DFT results

| crystal | symmetry | functional | energy of formation [eV per atom] |
|---|---|---|---|
| ordered Ti3In0.5Ga0.5 | P-6m2 | SCAN+rVV10 | -0.3 |